Relaxed structures from a DFT study of H2O adsorbed on Ir(111) precovered with 1.9 hfac per nm²

They can include metastable forms and reference structures, such as a clean host or a free molecule. Learned potentials proposed many of the starting structures, and made any amorphous part.

A slab (C15F18H5Ir150O7), relaxed in rev-vdW-DF2 with the first 100 atoms held:
195
Lattice="13.643 0 0 -6.8215 11.8152 0 0 0 30" pbc="T T F"
Ir 1.364 0.788 6
Ir 4.093 0.788 6
Ir 6.821 0.788 6
Ir 9.55 0.788 6
Ir 12.279 0.788 6
Ir 0 3.151 6
Ir 2.729 3.151 6
Ir 5.457 3.151 6
Ir 8.186 3.151 6
Ir 10.914 3.151 6
Ir -1.364 5.514 6
Ir 1.364 5.514 6
Ir 4.093 5.514 6
Ir 6.822 5.514 6
Ir 9.55 5.514 6
Ir -2.729 7.877 6
Ir 0 7.877 6
Ir 2.729 7.877 6
Ir 5.457 7.877 6
Ir 8.186 7.877 6
Ir -4.093 10.24 6
Ir -1.364 10.24 6
Ir 1.364 10.24 6
Ir 4.093 10.24 6
Ir 6.822 10.24 6
Ir 0 0 8.228
Ir 2.729 0 8.228
Ir 5.457 0 8.228
Ir 8.186 0 8.228
Ir 10.914 0 8.228
Ir -1.364 2.363 8.228
Ir 1.364 2.363 8.228
Ir 4.093 2.363 8.228
Ir 6.822 2.363 8.228
Ir 9.55 2.363 8.228
Ir -2.729 4.726 8.228
Ir 0 4.726 8.228
Ir 2.729 4.726 8.228
Ir 5.457 4.726 8.228
Ir 8.186 4.726 8.228
Ir -4.093 7.089 8.228
Ir -1.364 7.089 8.228
Ir 1.364 7.089 8.228
Ir 4.093 7.089 8.228
Ir 6.821 7.089 8.228
Ir -5.457 9.452 8.228
Ir -2.729 9.452 8.228
Ir 0 9.452 8.228
Ir 2.729 9.452 8.228
Ir 5.457 9.452 8.228
Ir 0 1.575 10.456
Ir 2.729 1.575 10.456
Ir 5.457 1.575 10.456
Ir 8.186 1.575 10.456
Ir 10.914 1.575 10.456
Ir -1.364 3.938 10.456
Ir 1.364 3.938 10.456
Ir 4.093 3.938 10.456
Ir 6.822 3.938 10.456
Ir 9.55 3.938 10.456
Ir -2.729 6.301 10.456
Ir 0 6.301 10.456
Ir 2.729 6.301 10.456
Ir 5.457 6.301 10.456
Ir 8.186 6.301 10.456
Ir -4.093 8.665 10.456
Ir -1.364 8.665 10.456
Ir 1.364 8.665 10.456
Ir 4.093 8.665 10.456
Ir 6.821 8.665 10.456
Ir -5.457 11.027 10.456
Ir -2.729 11.027 10.456
Ir 0 11.027 10.456
Ir 2.729 11.027 10.456
Ir 5.457 11.027 10.456
Ir 1.364 0.788 12.684
Ir 4.093 0.788 12.684
Ir 6.821 0.788 12.684
Ir 9.55 0.788 12.684
Ir 12.279 0.788 12.684
Ir 0 3.151 12.684
Ir 2.729 3.151 12.684
Ir 5.457 3.151 12.684
Ir 8.186 3.151 12.684
Ir 10.914 3.151 12.684
Ir -1.364 5.514 12.684
Ir 1.364 5.514 12.684
Ir 4.093 5.514 12.684
Ir 6.822 5.514 12.684
Ir 9.55 5.514 12.684
Ir -2.729 7.877 12.684
Ir 0 7.877 12.684
Ir 2.729 7.877 12.684
Ir 5.457 7.877 12.684
Ir 8.186 7.877 12.684
Ir -4.093 10.24 12.684
Ir -1.364 10.24 12.684
Ir 1.364 10.24 12.684
Ir 4.093 10.24 12.684
Ir 6.822 10.24 12.684
Ir 0.025 0.004 14.936
Ir 8.194 -0.001 14.886
Ir 10.921 0.017 14.892
Ir -1.364 2.372 14.905
Ir 4.076 2.36 14.938
Ir 6.83 2.36 14.873
Ir 9.577 2.375 14.917
Ir -2.724 4.728 14.908
Ir 0.004 4.72 14.936
Ir 2.729 4.72 14.912
Ir 5.449 4.723 14.898
Ir 8.202 4.718 14.914
Ir -4.089 7.108 14.905
Ir -1.365 7.104 14.888
Ir 1.369 7.081 14.905
Ir 4.088 7.066 14.917
Ir 6.81 7.071 14.898
Ir -5.455 9.449 14.892
Ir -2.736 9.446 14.91
Ir -0.012 9.44 14.909
Ir 2.723 9.449 14.895
Ir 5.451 9.449 14.887
Ir -4.089 11.807 14.949
Ir -1.369 11.81 14.894
Ir 1.36 2.373 14.96
Ir 6.838 3.91 17.046
Ir -2.719 6.322 17.049
Ir 6.771 8.654 17.037
Ir -0.007 1.531 17.079
Ir 2.744 1.584 17.129
Ir 5.521 1.59 17.06
Ir 8.202 1.559 17.07
Ir 4.139 3.929 17.148
Ir 9.524 3.936 17.14
Ir 1.325 3.979 17.111
Ir 5.457 6.322 17.121
Ir 8.177 6.286 17.052
Ir -0.034 6.363 17.065
Ir 1.361 8.672 17.082
Ir 4.055 8.664 17.076
Ir -5.449 10.987 17.112
Ir 0.056 11.047 17.058
Ir 2.742 11.026 17.08
Ir 5.429 10.979 17.051
Ir -2.646 11.087 17.066
Ir 10.954 1.552 17.204
Ir -1.393 3.973 17.157
Ir 2.706 6.29 17.199
Ir -1.373 8.71 17.248
Ir -4.166 8.592 17.263
O -0.419 1.444 19.045
O -2.279 10.847 19.026
C 11.914 1.896 19.111
O 1.511 4.436 19.058
C 2.6 5.298 19.116
O -5.05 10.661 19.134
C -1.652 3.454 19.231
O 9.687 4.168 19.231
C 3.857 4.403 19.229
O 5.655 6.013 19.198
C -2.11 9.488 19.168
O 2.528 1.42 19.306
C -3.405 8.757 19.265
C -4.725 9.357 19.274
H 2.521 0.437 19.492
H 1.611 1.715 19.523
C 5.097 4.991 19.678
H 3.611 3.488 19.783
H -0.745 3.716 19.793
C 10.811 4.095 19.783
H -3.345 7.784 19.757
F 6.616 8.913 19.841
F 1.225 6.894 20.241
F 8.054 7.306 20.207
C 7.902 8.644 20.185
F 0.047 9.696 20.212
F 4.518 11.645 20.178
C 11.242 1.17 20.293
C 2.395 6.237 20.318
F 9.931 1.486 20.412
F 3.385 7.153 20.431
C -1.199 9.21 20.375
F -1.118 7.884 20.628
F 7.154 4.592 20.827
F 5.643 3.019 20.912
C 5.836 4.356 20.883
C 10.854 4.736 21.197
F -3.401 5.94 21.182
F 8.077 9.101 21.447
F 11.849 1.521 21.459
F 2.381 5.515 21.472
F -1.723 9.799 21.481
F -1.527 4.912 21.625
F 5.352 4.88 22.031
F 10.205 3.949 22.074

A slab (C15F18H5Ir150O7), relaxed in rev-vdW-DF2 with the first 100 atoms held:
195
Lattice="13.643 0 0 -6.8215 11.8152 0 0 0 30" pbc="T T F"
Ir 1.364 0.788 6
Ir 4.093 0.788 6
Ir 6.821 0.788 6
Ir 9.55 0.788 6
Ir 12.279 0.788 6
Ir 0 3.151 6
Ir 2.729 3.151 6
Ir 5.457 3.151 6
Ir 8.186 3.151 6
Ir 10.914 3.151 6
Ir -1.364 5.514 6
Ir 1.364 5.514 6
Ir 4.093 5.514 6
Ir 6.822 5.514 6
Ir 9.55 5.514 6
Ir -2.729 7.877 6
Ir 0 7.877 6
Ir 2.729 7.877 6
Ir 5.457 7.877 6
Ir 8.186 7.877 6
Ir -4.093 10.24 6
Ir -1.364 10.24 6
Ir 1.364 10.24 6
Ir 4.093 10.24 6
Ir 6.822 10.24 6
Ir 0 0 8.228
Ir 2.729 0 8.228
Ir 5.457 0 8.228
Ir 8.186 0 8.228
Ir 10.914 0 8.228
Ir -1.364 2.363 8.228
Ir 1.364 2.363 8.228
Ir 4.093 2.363 8.228
Ir 6.822 2.363 8.228
Ir 9.55 2.363 8.228
Ir -2.729 4.726 8.228
Ir 0 4.726 8.228
Ir 2.729 4.726 8.228
Ir 5.457 4.726 8.228
Ir 8.186 4.726 8.228
Ir -4.093 7.089 8.228
Ir -1.364 7.089 8.228
Ir 1.364 7.089 8.228
Ir 4.093 7.089 8.228
Ir 6.821 7.089 8.228
Ir -5.457 9.452 8.228
Ir -2.729 9.452 8.228
Ir 0 9.452 8.228
Ir 2.729 9.452 8.228
Ir 5.457 9.452 8.228
Ir 0 1.575 10.456
Ir 2.729 1.575 10.456
Ir 5.457 1.575 10.456
Ir 8.186 1.575 10.456
Ir 10.914 1.575 10.456
Ir -1.364 3.938 10.456
Ir 1.364 3.938 10.456
Ir 4.093 3.938 10.456
Ir 6.822 3.938 10.456
Ir 9.55 3.938 10.456
Ir -2.729 6.301 10.456
Ir 0 6.301 10.456
Ir 2.729 6.301 10.456
Ir 5.457 6.301 10.456
Ir 8.186 6.301 10.456
Ir -4.093 8.665 10.456
Ir -1.364 8.665 10.456
Ir 1.364 8.665 10.456
Ir 4.093 8.665 10.456
Ir 6.821 8.665 10.456
Ir -5.457 11.027 10.456
Ir -2.729 11.027 10.456
Ir 0 11.027 10.456
Ir 2.729 11.027 10.456
Ir 5.457 11.027 10.456
Ir 1.364 0.788 12.684
Ir 4.093 0.788 12.684
Ir 6.821 0.788 12.684
Ir 9.55 0.788 12.684
Ir 12.279 0.788 12.684
Ir 0 3.151 12.684
Ir 2.729 3.151 12.684
Ir 5.457 3.151 12.684
Ir 8.186 3.151 12.684
Ir 10.914 3.151 12.684
Ir -1.364 5.514 12.684
Ir 1.364 5.514 12.684
Ir 4.093 5.514 12.684
Ir 6.822 5.514 12.684
Ir 9.55 5.514 12.684
Ir -2.729 7.877 12.684
Ir 0 7.877 12.684
Ir 2.729 7.877 12.684
Ir 5.457 7.877 12.684
Ir 8.186 7.877 12.684
Ir -4.093 10.24 12.684
Ir -1.364 10.24 12.684
Ir 1.364 10.24 12.684
Ir 4.093 10.24 12.684
Ir 6.822 10.24 12.684
Ir 0.025 0.004 14.936
Ir 8.194 -0.001 14.885
Ir 10.921 0.017 14.892
Ir -1.364 2.372 14.905
Ir 4.076 2.36 14.938
Ir 6.83 2.36 14.872
Ir 9.576 2.375 14.916
Ir -2.724 4.728 14.908
Ir 0.004 4.72 14.936
Ir 2.729 4.72 14.912
Ir 5.449 4.723 14.898
Ir 8.202 4.718 14.914
Ir -4.089 7.108 14.905
Ir -1.364 7.103 14.888
Ir 1.37 7.081 14.905
Ir 4.089 7.066 14.918
Ir 6.81 7.071 14.898
Ir -5.455 9.449 14.892
Ir -2.736 9.446 14.91
Ir -0.011 9.44 14.909
Ir 2.724 9.449 14.894
Ir 5.451 9.449 14.888
Ir -4.089 11.807 14.948
Ir -1.369 11.81 14.894
Ir 1.359 2.373 14.961
Ir 6.838 3.91 17.045
Ir -2.719 6.322 17.049
Ir 6.771 8.654 17.038
Ir -0.007 1.531 17.079
Ir 2.744 1.583 17.129
Ir 5.521 1.59 17.059
Ir 8.201 1.559 17.069
Ir 4.138 3.93 17.147
Ir 9.523 3.936 17.14
Ir 1.326 3.979 17.111
Ir 5.458 6.321 17.122
Ir 8.177 6.286 17.052
Ir -0.034 6.363 17.065
Ir 1.361 8.672 17.081
Ir 4.056 8.664 17.076
Ir -5.449 10.987 17.111
Ir 0.056 11.047 17.058
Ir 2.742 11.025 17.08
Ir 5.429 10.979 17.051
Ir -2.646 11.087 17.066
Ir 10.953 1.552 17.203
Ir -1.393 3.973 17.158
Ir 2.707 6.29 17.2
Ir -1.373 8.71 17.247
Ir -4.165 8.592 17.263
O -0.423 1.442 19.045
O -2.277 10.848 19.026
C 11.91 1.895 19.111
O 1.512 4.438 19.059
C 2.602 5.298 19.117
O -5.049 10.663 19.134
C -1.656 3.452 19.232
O 9.683 4.167 19.234
C 3.859 4.401 19.228
O 5.667 6.003 19.202
C -2.108 9.489 19.168
O 2.525 1.42 19.306
C -3.403 8.759 19.264
C -4.723 9.359 19.273
H 2.518 0.436 19.492
H 1.608 1.717 19.522
C 5.101 4.986 19.68
H 3.611 3.487 19.782
H -0.748 3.715 19.793
C 10.809 4.097 19.783
H -3.344 7.786 19.757
F 6.617 8.91 19.839
F 1.247 6.93 20.216
F 8.06 7.308 20.21
C 7.904 8.646 20.185
F 0.046 9.704 20.216
F 4.51 11.644 20.176
C 11.239 1.169 20.294
C 2.395 6.238 20.318
F 9.929 1.491 20.415
C -1.198 9.211 20.375
F 3.408 7.125 20.458
F -1.112 7.884 20.623
F 5.832 2.975 20.719
C 5.824 4.32 20.878
F 7.089 4.74 20.993
C 10.858 4.744 21.194
F -3.414 5.938 21.183
F 8.077 9.107 21.445
F 11.85 1.516 21.458
F 2.331 5.514 21.468
F -1.726 9.793 21.483
F -1.52 4.939 21.605
F 5.165 4.604 22.022
F 10.231 3.95 22.082

A slab (C15F18H5Ir150O7), relaxed in rev-vdW-DF2 with the first 100 atoms held:
195
Lattice="13.643 0 0 -6.8215 11.8152 0 0 0 30" pbc="T T F"
Ir 1.364 0.788 6
Ir 4.093 0.788 6
Ir 6.821 0.788 6
Ir 9.55 0.788 6
Ir 12.279 0.788 6
Ir 0 3.151 6
Ir 2.729 3.151 6
Ir 5.457 3.151 6
Ir 8.186 3.151 6
Ir 10.914 3.151 6
Ir -1.364 5.514 6
Ir 1.364 5.514 6
Ir 4.093 5.514 6
Ir 6.822 5.514 6
Ir 9.55 5.514 6
Ir -2.729 7.877 6
Ir 0 7.877 6
Ir 2.729 7.877 6
Ir 5.457 7.877 6
Ir 8.186 7.877 6
Ir -4.093 10.24 6
Ir -1.364 10.24 6
Ir 1.364 10.24 6
Ir 4.093 10.24 6
Ir 6.822 10.24 6
Ir 0 0 8.228
Ir 2.729 0 8.228
Ir 5.457 0 8.228
Ir 8.186 0 8.228
Ir 10.914 0 8.228
Ir -1.364 2.363 8.228
Ir 1.364 2.363 8.228
Ir 4.093 2.363 8.228
Ir 6.822 2.363 8.228
Ir 9.55 2.363 8.228
Ir -2.729 4.726 8.228
Ir 0 4.726 8.228
Ir 2.729 4.726 8.228
Ir 5.457 4.726 8.228
Ir 8.186 4.726 8.228
Ir -4.093 7.089 8.228
Ir -1.364 7.089 8.228
Ir 1.364 7.089 8.228
Ir 4.093 7.089 8.228
Ir 6.821 7.089 8.228
Ir -5.457 9.452 8.228
Ir -2.729 9.452 8.228
Ir 0 9.452 8.228
Ir 2.729 9.452 8.228
Ir 5.457 9.452 8.228
Ir 0 1.575 10.456
Ir 2.729 1.575 10.456
Ir 5.457 1.575 10.456
Ir 8.186 1.575 10.456
Ir 10.914 1.575 10.456
Ir -1.364 3.938 10.456
Ir 1.364 3.938 10.456
Ir 4.093 3.938 10.456
Ir 6.822 3.938 10.456
Ir 9.55 3.938 10.456
Ir -2.729 6.301 10.456
Ir 0 6.301 10.456
Ir 2.729 6.301 10.456
Ir 5.457 6.301 10.456
Ir 8.186 6.301 10.456
Ir -4.093 8.665 10.456
Ir -1.364 8.665 10.456
Ir 1.364 8.665 10.456
Ir 4.093 8.665 10.456
Ir 6.821 8.665 10.456
Ir -5.457 11.027 10.456
Ir -2.729 11.027 10.456
Ir 0 11.027 10.456
Ir 2.729 11.027 10.456
Ir 5.457 11.027 10.456
Ir 1.364 0.788 12.684
Ir 4.093 0.788 12.684
Ir 6.821 0.788 12.684
Ir 9.55 0.788 12.684
Ir 12.279 0.788 12.684
Ir 0 3.151 12.684
Ir 2.729 3.151 12.684
Ir 5.457 3.151 12.684
Ir 8.186 3.151 12.684
Ir 10.914 3.151 12.684
Ir -1.364 5.514 12.684
Ir 1.364 5.514 12.684
Ir 4.093 5.514 12.684
Ir 6.822 5.514 12.684
Ir 9.55 5.514 12.684
Ir -2.729 7.877 12.684
Ir 0 7.877 12.684
Ir 2.729 7.877 12.684
Ir 5.457 7.877 12.684
Ir 8.186 7.877 12.684
Ir -4.093 10.24 12.684
Ir -1.364 10.24 12.684
Ir 1.364 10.24 12.684
Ir 4.093 10.24 12.684
Ir 6.822 10.24 12.684
Ir 0.025 0.004 14.936
Ir 8.194 -0.001 14.885
Ir 10.921 0.017 14.892
Ir -1.364 2.372 14.905
Ir 4.075 2.36 14.938
Ir 6.829 2.36 14.872
Ir 9.576 2.375 14.917
Ir -2.723 4.728 14.908
Ir 0.004 4.72 14.936
Ir 2.729 4.72 14.912
Ir 5.449 4.723 14.898
Ir 8.202 4.718 14.914
Ir -4.089 7.108 14.905
Ir -1.364 7.104 14.889
Ir 1.369 7.081 14.905
Ir 4.089 7.066 14.917
Ir 6.81 7.071 14.898
Ir -5.455 9.449 14.892
Ir -2.736 9.446 14.91
Ir -0.012 9.44 14.909
Ir 2.723 9.449 14.894
Ir 5.451 9.45 14.887
Ir -4.089 11.807 14.949
Ir -1.369 11.81 14.894
Ir 1.359 2.373 14.961
Ir 6.838 3.91 17.045
Ir -2.719 6.322 17.049
Ir 6.771 8.654 17.038
Ir -0.007 1.531 17.079
Ir 2.744 1.583 17.13
Ir 5.521 1.59 17.06
Ir 8.201 1.559 17.07
Ir 4.138 3.929 17.147
Ir 9.523 3.937 17.14
Ir 1.325 3.98 17.112
Ir 5.457 6.322 17.122
Ir 8.177 6.286 17.052
Ir -0.034 6.363 17.065
Ir 1.361 8.672 17.081
Ir 4.056 8.664 17.076
Ir -5.449 10.987 17.112
Ir 0.056 11.047 17.058
Ir 2.742 11.025 17.08
Ir 5.429 10.979 17.051
Ir -2.647 11.087 17.066
Ir 10.953 1.553 17.203
Ir -1.393 3.972 17.157
Ir 2.707 6.291 17.198
Ir -1.373 8.71 17.248
Ir -4.166 8.592 17.263
O -0.423 1.441 19.044
O -2.279 10.848 19.026
C 11.91 1.896 19.111
O 1.51 4.443 19.059
C 2.602 5.3 19.116
O -5.051 10.661 19.134
C -1.653 3.452 19.231
O 9.687 4.171 19.233
C 3.855 4.401 19.228
O 5.662 6.003 19.201
C -2.109 9.489 19.168
O 2.524 1.418 19.307
C -3.404 8.758 19.264
C -4.724 9.357 19.274
H 2.518 0.434 19.492
H 1.606 1.712 19.522
C 5.103 4.979 19.672
H 3.606 3.487 19.781
H -0.745 3.713 19.792
C 10.813 4.1 19.782
H -3.343 7.785 19.757
F 6.617 8.909 19.84
F 1.24 6.916 20.229
F 8.058 7.306 20.211
C 7.903 8.643 20.185
F 0.046 9.704 20.215
F 4.505 11.646 20.176
C 11.238 1.171 20.294
C 2.4 6.243 20.316
F 9.929 1.496 20.416
F 3.401 7.146 20.437
C -1.198 9.212 20.375
F -1.112 7.886 20.624
F 5.749 2.963 20.769
C 5.841 4.31 20.859
F 7.137 4.645 20.886
C 10.865 4.75 21.191
F -3.411 5.942 21.18
F 8.076 9.104 21.446
F 11.85 1.517 21.458
F 2.366 5.523 21.47
F -1.726 9.795 21.483
F -1.512 4.949 21.598
F 5.269 4.695 22.021
F 10.244 3.956 22.082

A slab (C15F18H5Ir150O7), relaxed in rev-vdW-DF2 with the first 100 atoms held:
195
Lattice="13.643 0 0 -6.8215 11.8152 0 0 0 30" pbc="T T F"
Ir 1.364 0.788 6
Ir 4.093 0.788 6
Ir 6.821 0.788 6
Ir 9.55 0.788 6
Ir 12.279 0.788 6
Ir 0 3.151 6
Ir 2.729 3.151 6
Ir 5.457 3.151 6
Ir 8.186 3.151 6
Ir 10.914 3.151 6
Ir -1.364 5.514 6
Ir 1.364 5.514 6
Ir 4.093 5.514 6
Ir 6.822 5.514 6
Ir 9.55 5.514 6
Ir -2.729 7.877 6
Ir 0 7.877 6
Ir 2.729 7.877 6
Ir 5.457 7.877 6
Ir 8.186 7.877 6
Ir -4.093 10.24 6
Ir -1.364 10.24 6
Ir 1.364 10.24 6
Ir 4.093 10.24 6
Ir 6.822 10.24 6
Ir 0 0 8.228
Ir 2.729 0 8.228
Ir 5.457 0 8.228
Ir 8.186 0 8.228
Ir 10.914 0 8.228
Ir -1.364 2.363 8.228
Ir 1.364 2.363 8.228
Ir 4.093 2.363 8.228
Ir 6.822 2.363 8.228
Ir 9.55 2.363 8.228
Ir -2.729 4.726 8.228
Ir 0 4.726 8.228
Ir 2.729 4.726 8.228
Ir 5.457 4.726 8.228
Ir 8.186 4.726 8.228
Ir -4.093 7.089 8.228
Ir -1.364 7.089 8.228
Ir 1.364 7.089 8.228
Ir 4.093 7.089 8.228
Ir 6.821 7.089 8.228
Ir -5.457 9.452 8.228
Ir -2.729 9.452 8.228
Ir 0 9.452 8.228
Ir 2.729 9.452 8.228
Ir 5.457 9.452 8.228
Ir 0 1.575 10.456
Ir 2.729 1.575 10.456
Ir 5.457 1.575 10.456
Ir 8.186 1.575 10.456
Ir 10.914 1.575 10.456
Ir -1.364 3.938 10.456
Ir 1.364 3.938 10.456
Ir 4.093 3.938 10.456
Ir 6.822 3.938 10.456
Ir 9.55 3.938 10.456
Ir -2.729 6.301 10.456
Ir 0 6.301 10.456
Ir 2.729 6.301 10.456
Ir 5.457 6.301 10.456
Ir 8.186 6.301 10.456
Ir -4.093 8.665 10.456
Ir -1.364 8.665 10.456
Ir 1.364 8.665 10.456
Ir 4.093 8.665 10.456
Ir 6.821 8.665 10.456
Ir -5.457 11.027 10.456
Ir -2.729 11.027 10.456
Ir 0 11.027 10.456
Ir 2.729 11.027 10.456
Ir 5.457 11.027 10.456
Ir 1.364 0.788 12.684
Ir 4.093 0.788 12.684
Ir 6.821 0.788 12.684
Ir 9.55 0.788 12.684
Ir 12.279 0.788 12.684
Ir 0 3.151 12.684
Ir 2.729 3.151 12.684
Ir 5.457 3.151 12.684
Ir 8.186 3.151 12.684
Ir 10.914 3.151 12.684
Ir -1.364 5.514 12.684
Ir 1.364 5.514 12.684
Ir 4.093 5.514 12.684
Ir 6.822 5.514 12.684
Ir 9.55 5.514 12.684
Ir -2.729 7.877 12.684
Ir 0 7.877 12.684
Ir 2.729 7.877 12.684
Ir 5.457 7.877 12.684
Ir 8.186 7.877 12.684
Ir -4.093 10.24 12.684
Ir -1.364 10.24 12.684
Ir 1.364 10.24 12.684
Ir 4.093 10.24 12.684
Ir 6.822 10.24 12.684
Ir 2.733 0.01 14.908
Ir -1.367 2.369 14.879
Ir 1.37 2.369 14.902
Ir 4.076 2.364 14.905
Ir 6.821 2.362 14.885
Ir 9.555 2.366 14.885
Ir -2.718 4.746 14.898
Ir 0.01 4.744 14.937
Ir 2.721 4.721 14.907
Ir 5.446 4.718 14.886
Ir 8.189 4.73 14.884
Ir -4.076 7.101 14.912
Ir -1.354 7.1 14.914
Ir 4.075 7.093 14.928
Ir 6.823 7.095 14.909
Ir -5.451 9.443 14.915
Ir -2.719 9.445 14.905
Ir 5.457 9.445 14.923
Ir 2.726 9.456 14.935
Ir -1.349 11.811 14.91
Ir 1.363 11.806 14.894
Ir 4.078 11.806 14.891
Ir 6.817 11.813 14.879
Ir 1.359 7.083 14.977
Ir 0.009 9.451 14.965
Ir 5.504 6.276 17.048
Ir -2.725 11.042 17.045
Ir 2.745 1.541 17.126
Ir -0.039 1.554 17.052
Ir 5.466 1.601 17.059
Ir 8.198 1.623 17.052
Ir 10.907 1.571 17.066
Ir -1.388 3.89 17.059
Ir 6.827 3.936 17.07
Ir 9.547 3.938 17.075
Ir -0.007 6.255 17.129
Ir 2.768 6.298 17.101
Ir 8.206 6.262 17.063
Ir -4.115 8.658 17.109
Ir 4.114 8.684 17.119
Ir 6.823 8.659 17.122
Ir -5.481 11.043 17.052
Ir -0.012 11.07 17.126
Ir 5.461 11.061 17.064
Ir 1.343 3.888 17.151
Ir 4.111 3.939 17.175
Ir -2.714 6.282 17.189
Ir -1.393 8.686 17.165
Ir 1.399 8.669 17.178
Ir 2.709 11.06 17.19
O 3.196 5.891 19.033
C 3.36 4.519 19.096
O -0.548 6.143 19.07
C -1.839 6.632 19.115
C 1.815 10.747 19.113
O 0.509 11.174 19.068
O 2.425 1.536 19.21
C 1.943 3.903 19.233
C -1.728 8.187 19.247
O 4.083 8.56 19.225
O -4.024 8.928 19.204
O 6.84 8.482 19.331
C 1.764 9.173 19.269
C 1.826 2.537 19.689
H 5.933 8.639 19.681
C -2.878 8.909 19.736
H 7.471 9.106 19.744
H 1.289 4.591 19.786
C 2.967 8.578 19.81
H -0.846 8.413 19.856
H 0.9 8.928 19.901
F 9.339 1.038 20.031
F -2.548 4.606 20.188
F 5.455 4.927 20.192
F 4.66 2.894 20.314
C 4.318 4.202 20.267
C -2.556 5.948 20.298
C 2.487 11.524 20.269
F 9.796 6.349 20.417
F 3.769 11.12 20.486
F -2.456 11.076 20.566
F -0.214 2.964 20.847
F 0.561 0.922 20.919
C 0.911 2.221 20.897
C -2.757 9.821 20.978
C 2.947 7.96 21.23
F 1.943 7.064 21.33
F 1.803 11.346 21.422
F 3.724 4.5 21.453
F -1.935 6.265 21.466
F 4.111 7.361 21.516
F -3.923 9.868 21.651
F -1.793 9.41 21.819
F 1.558 2.508 22.047
F 2.731 8.919 22.155
